HSE12 predicts that the SnHgS(11-20) surface in No. 156 (7.9 Å thick) has an EA of 3.40 eV.
PBEsol predicts that the Sr2SiF8(001) surface in No. 12 (8.7 Å thick) has an EA of 0.69 eV.